TaMoCoRh [Pmmm]; HSE06 hybrid DFT; K_0 268 GPa
CaYSeS [P4/mmm], m/n superlattice, m = 3, n = 3; r2SCAN meta-GGA; crystallographic density D_x 4.292 g/cc; mean nearest-neighbor separation 2.806 Å; unit-cell parameter a 4.035 Å; unit cell dimension c 17.11 Å; average distance from Se to its 6 nearest neighbors 2.875 Å; average distance from S to its 6 nearest neighbors 2.831 Å
Ba4SbBiO [I4mm]; vdW-DF-cx; direction-averaged hole mass m_h (harmonic mean) 0.229 m_0
ZnSnGePAs [P1]; r2SCAN meta-GGA; V/N 22.0 Å³ per atom
Ge2AsP [Aem2], m/n superlattice, m = 2, n = 2; PET-OMat-S (machine-learned potential); V/N 19.7 Å³ per atom
Ba2ScBiN6 [P4/mmm], 1 + 1 superlattice; DFT-LDA; density of electronic states g(E) within roughly 0.4 eV on either side of the Fermi level 1.015 states/eV per atom
FeNi2W [P4/mmm]; HSE12s; calculated band gap 0.00 eV
HfFeIrAl [F-43m]; r2SCAN meta-GGA; direction-averaged hole mass m_h (harmonic mean) 0.257 m_0
MgFePdPt [Pmmm], 1 + 1 superlattice; GGA-PBEsol; crystallographic density D_x 11.00 g/cc; mean nearest-neighbor separation 2.666 Å; unit-cell parameter a 3.555 Å; lattice constant b 5.645 Å; unit cell dimension c 5.741 Å; average distance from Pt to its 12 nearest neighbors 2.736 Å
CrMoGe2O4 [R-3m], 1 + 1 superlattice; GGA-PBEsol; E_form -1.41 eV per atom
TiFe2Al [P4/mmm]; PET-OMat-S (machine-learned potential); E_form -0.40 eV per atom
MoWN4 [P-6m2], 1 + 1 superlattice; GGA-PBEsol; average electron effective mass 0.85 m_0
Ni2AgPb [I4/mmm]; MACE-MPA-0 (machine-learned potential); V/N 15.7 Å³ per atom
tetragonal zirconium oxide; r2SCAN meta-GGA; calculated band gap 4.60 eV [measured: band gap 5.8 eV (tetragonal)]
SrY2Se2S2 [P2], m/n superlattice, m = 2, n = 2; GGA-PBEsol; calculated band gap 1.19 eV
Mn2CoNiSi2 [Pmc21], 1 + 1 superlattice; GGA-PBEsol; average distance from Ni to its 4 nearest neighbors 2.252 Å
Zr2PdPtCu2In2 [Pmmm], m/n superlattice, m = 2, n = 2; MACE-MPA-0 (machine-learned potential); V/N 17.7 Å³ per atom
CsKCAs2 [Cm], 1 + 1 superlattice; HSE06 hybrid DFT; calculated band gap 1.98 eV
La2AlFeO6 [R-3m], m/n superlattice, m = 2, n = 2; MACE-MPA-0 (machine-learned potential); Hill shear modulus 99.54 GPa; Young's modulus (Voigt–Reuss–Hill average) 250.5 GPa; polycrystalline Poisson's ratio ν (Hill average) 0.258; longitudinal sound velocity v_l (polycrystalline) 6.862 km/s; transverse elastic wave velocity in the polycrystal 3.918 km/s; Debye temperature derived from elastic moduli 571.1 K
ZrNi2Si2 [I4/mmm]; GGA-PBEsol; E_form -0.90 eV per atom
AlGaN2 [P3m1], 3 + 3 superlattice; r2SCAN meta-GGA; V/N 10.9 Å³ per atom
TiCdMg2 [P4/mmm]; TASK; density of electronic states g(E) within roughly 0.4 eV on either side of the Fermi level 0.755 states/eV per atom
Nb2Co [I4/mcm]; optPBE-vdW; density of electronic states g(E) within roughly 0.4 eV on either side of the Fermi level 1.024 states/eV per atom
NbMoSe4 [R3m], m/n superlattice, m = 1, n = 1; DFT-LDA; density of electronic states g(E) within roughly 0.4 eV on either side of the Fermi level 0.410 states/eV per atom